{"compound": "Bi2O2Se", "space_group": "I4/mmm", "system": "uniaxial strain ∥ [001]: -2.4%", "method": "DFT-PBEsol", "average lateral strain [%]": 0.506}
{"compound": "AlGa5P4As2", "space_group": "P3m1", "system": "uniaxial strain ∥ [11-20]: -1.6%", "method": "DFT-PBE", "average lateral strain [%]": 0.323}
{"compound": "δ-MoN", "space_group": "P6_3mc", "system": "uniaxial strain ∥ [0001]: +0.75%", "method": "DFT-PBE", "average lateral strain [%]": -0.223}
{"compound": "Y2InN3 (yttrium indium nitride)", "space_group": "P-3m1", "system": "uniaxial strain ∥ [0001]: -2%", "method": "DFT (LDA)", "average lateral strain [%]": 0.470}
{"compound": "In2GaSbAs2", "space_group": "P3m1", "system": "-0.8% uniaxial strain along [0001]", "method": "DFT-PBEsol", "average lateral strain [%]": 0.209}
{"compound": "BaCdBiF (barium cadmium bismuth fluoride)", "space_group": "P4/nmm", "system": "uniaxial strain ∥ [001]: -1%", "method": "DFT-PBE", "average lateral strain [%]": 0.269}
{"compound": "Li3Ag3PAs", "space_group": "P3m1", "system": "-0.5% uniaxial strain along [0001]", "method": "DFT-PBEsol", "average lateral strain [%]": 0.067}
{"compound": "GaN (gallium nitride)", "system": "uniaxial strain ∥ [0001]: -1.5%", "method": "DFT-PBEsol", "remark": "doubtful", "average lateral strain [%]": 0.309}
{"compound": "NbTa3C2N2", "space_group": "P3m1", "system": "uniaxial strain ∥ [0001]: +1%", "method": "DFT-PBE", "average lateral strain [%]": -0.445}
{"compound": "Sc3InN4 (scandium indium nitride)", "space_group": "R-3m", "system": "uniaxial strain ∥ [1-100]: +1.5%", "method": "DFT-PBE", "average lateral strain [%]": -0.301}
{"compound": "CuSe", "space_group": "P4/nmm", "system": "-0.8% uniaxial strain along [110]", "method": "PBE+D3(BJ)", "average lateral strain [%]": 0.263}
{"compound": "BiPrTe2Cl2", "space_group": "P4mm", "system": "uniaxial strain ∥ [110]: -0.5%", "method": "PBE+D3(BJ)", "remark": "doubtful: the cells may be in different spin or electronic states, so their differences needn't come from the stated change", "average lateral strain [%]": 0.064}
{"compound": "LaH2F", "space_group": "P6/mmm", "system": "uniaxial strain ∥ [11-20]: -2%", "method": "DFT-PBEsol", "average lateral strain [%]": 0.338}
{"compound": "Ge3Si", "space_group": "P-6m2", "system": "uniaxial strain ∥ [0001]: +2%", "method": "DFT-r2SCAN", "average lateral strain [%]": -0.205}
{"compound": "Ge3Si3N8", "space_group": "R3", "system": "-0.75% uniaxial strain along [0001]", "method": "DFT-PBE", "average lateral strain [%]": 0.146}
{"compound": "TiCoSi (titanium cobalt silicide)", "space_group": "P-62m", "system": "uniaxial strain ∥ [0001]: -1.5%", "method": "DFT-PBEsol", "average lateral strain [%]": 0.513}
{"compound": "Hf2Zr3C5 (hafnium zirconium carbide)", "space_group": "R-3m", "system": "uniaxial strain ∥ [1-100]: -1.5%", "method": "DFT-PBEsol", "average lateral strain [%]": 0.328}
{"compound": "CdI2-type HfSe2", "system": "uniaxial strain ∥ [11-20]: -1%", "method": "PBE+D3(BJ)", "average lateral strain [%]": 0.172}
{"compound": "SrNa2GeS4", "space_group": "I-42m", "system": "uniaxial strain ∥ [001]: +1.5%", "method": "DFT-r2SCAN", "average lateral strain [%]": -0.421}
{"compound": "TlSbPF", "space_group": "R3m", "system": "uniaxial strain ∥ [1-100]: -1.5%", "method": "rev-vdW-DF2", "average lateral strain [%]": 0.736}
{"compound": "h-BN", "space_group": "P6_3/mmc", "system": "uniaxial strain ∥ [0001]: -1.6%", "method": "rev-vdW-DF2", "average lateral strain [%]": -0.004}
{"compound": "HgCdAsBr", "space_group": "R3m", "system": "uniaxial strain ∥ [0001]: -1.2%", "method": "DFT-PBEsol", "average lateral strain [%]": 0.254}
{"compound": "low quartz (SiO2)", "system": "uniaxial strain ∥ [0001]: +2%", "method": "DFT-PBEsol", "average lateral strain [%]": -0.112}
{"compound": "CrNiAs (chromium nickel arsenide)", "space_group": "P-62m", "system": "uniaxial strain ∥ [11-20]: -1.5%", "method": "DFT (LDA)", "average lateral strain [%]": 0.502}
{"compound": "gamma-CuTi", "system": "uniaxial strain ∥ [001]: -3%", "method": "DFT-PBE", "average lateral strain [%]": 1.123}
{"compound": "Cs6OCl4", "space_group": "R-3c", "system": "-1.6% uniaxial strain along [11-20]", "method": "DFT-PBEsol", "average lateral strain [%]": 0.418}
{"compound": "In8PAs7", "space_group": "R3", "system": "uniaxial strain ∥ [1-100]: +1.5%", "method": "DFT-PBE", "average lateral strain [%]": -0.411}
{"compound": "Fe3AlO6 (iron aluminum oxide)", "space_group": "R3", "system": "uniaxial strain ∥ [0001]: +0.8%", "method": "DFT-PBE", "average lateral strain [%]": -0.204}
{"compound": "MgGeNP", "space_group": "P3m1", "system": "uniaxial strain ∥ [11-20]: +1%", "method": "DFT-PBEsol", "average lateral strain [%]": -0.219}
{"compound": "Nb3V3As2 (niobium vanadium arsenide)", "space_group": "R32", "system": "uniaxial strain ∥ [11-20]: +1.6%", "method": "DFT-PBE", "average lateral strain [%]": -0.471}
{"compound": "TiNbO4", "space_group": "I-4m2", "system": "+4.5% uniaxial strain along [001]", "method": "DFT-PBEsol", "average lateral strain [%]": -1.282}
{"compound": "PdPtTe2 (palladium platinum telluride)", "space_group": "Pmmm", "system": "uniaxial strain ∥ [001]: -1.5%", "method": "DFT-PBEsol", "average lateral strain [%]": 0.931}